Simulation summary

* RuZr₅Sb₃ (space group P6₃/mcm), neutral vacant Sb site, 36-site supercell: DFT-r2SCAN density of states N(E) averaged over approximately E_F ± 0.4 eV 0.728 states/eV per atom
* Mo₃Zr₃N₄ (space group R32), substitutional Ti on the Zr site, 1 in every 12 substituted: HSEsol density of states N(E) averaged over approximately E_F ± 0.4 eV 0.366 states/eV per atom
* AlCo₂Si₂ (space group P3̄m1): TM density of states N(E) averaged over approximately E_F ± 0.4 eV 0.338 states/eV per atom
* HfTa2Co4Ge2Si2 (space group Immm): DFT-HSE06 density of states N(E) averaged over approximately E_F ± 0.4 eV 0.304 states/eV per atom
* MgCuSb (space group Cmc21), Sn substituting for Sb, 1 in 8: DFT-r2SCAN density of states N(E) averaged over approximately E_F ± 0.4 eV 0.124 states/eV per atom
* V2AlC MAX phase (space group P63/mmc), O substituting for C, 1 in 8: DFT (LDA) density of states N(E) averaged over approximately E_F ± 0.4 eV 0.587 states/eV per atom
* GaZnMg (space group P6̄m2), substitutional Ag on the Zn site, 1 in every 12 substituted: DFT-PBEsol density of states N(E) averaged over approximately E_F ± 0.4 eV 0.304 states/eV per atom
* Al₉Ag₂Cu₄ (space group C2): DFT-r2SCAN density of states N(E) averaged over approximately E_F ± 0.4 eV 0.298 states/eV per atom, ΔH_mix relative to Ag₂Al₃ (Immm) and Cu₂Al₃ (Immm) 19.80 meV atom⁻¹